First-principles data

Formula & Symmetry & Functional & Remark & B$_{0}$ [GPa] \\
\hline
ordered CdS$_{0.75}$Te$_{0.25}$ & Cmmm, No. 65 & GGA-PBEsol & - & 74 \\
InGaSTe & P$\bar{3}$m1, No. 164 & BEEF-vdW & - & 16 \\
MgB$_{2}$C$_{2}$ & Pnnm, No. 58 & GGA-PBEsol & - & 142 \\
BaLaRu$_{2}$Ge$_{2}$ & P4mm, No. 99 & PET-OMAD-S (machine-learned potential) & - & 68 \\
SrMnRuAs$_{2}$ & F222, No. 22 & SevenNet-0 (machine-learned potential) & not the ground state & 59 \\
Nb$_{2}$FeMn & Fm$\bar{3}$m, No. 225 & HSEsol & doubtful & 124 \\
NiCu2Al & P4/mmm & GGA-PBEsol & - & 170 \\
Ba2Mg2O2SeTe & P3m1 & SevenNet-0 (machine-learned potential) & - & 49 \\
PdPtNi$_{8}$ & P4/m, No. 83 & PET-OMat-S (machine-learned potential) & - & 197 \\
ScZr$_{3}$Ga$_{2}$ & P$\bar{4}$m2, No. 115 & MACE-MPA-0 (machine-learned potential) & - & 79 \\
ordered Mg$_{0.8}$Zn$_{0.2}$O & R$\bar{3}$m, No. 166 & MACE-MPA-0 (machine-learned potential) & - & 153 \\
AgBiSCl$_{2}$ & Cmcm, No. 63 & PET-OMAD-S (machine-learned potential) & - & 46 \\
ordered Zr$_{0.2}$Ti$_{0.8}$C & I4/m, No. 87 & GGA-PBEsol & - & 257 \\
CdHg$_{4}$Se$_{4}$Te & Cm, No. 8 & MACE-MPA-0 (machine-learned potential) & - & 38 \\
CdHg$_{3}$S$_{3}$Se & R3m, No. 160 & Stillinger-Weber (force field) & - & 62 \\
Sr$_{2}$Ca$_{2}$Bi$_{2}$S & I4/mmm, No. 139 & AM05 & - & 36 \\
Ta$_{2}$NbV$_{3}$AsP$_{5}$ & Cm, No. 8 & SevenNet-0 (machine-learned potential) & - & 164 \\
MgYPt$_{2}$ & Fm$\bar{3}$m, No. 225 & HSE & - & 114 \\
IrPt3Rh4 & R-3m & HSE & - & 300 \\
KTl$_{2}$TaO$_{4}$ & Cm, No. 8 & GGA-PBEsol & - & 22 \\
MgCd3SeTe3 & Amm2 & MACE-MPA-0 (machine-learned potential) & - & 35 \\
VRh$_{3}$Ga$_{2}$ & P4/mmm, No. 123 & HSEsol & - & 251 \\
AgBa2Br5 & C2/c & GGA-PBEsol & - & 29 \\
La$_{2}$Fe$_{2}$Al$_{2}$C & C2/m, No. 12 & HSE12s & - & 74 \\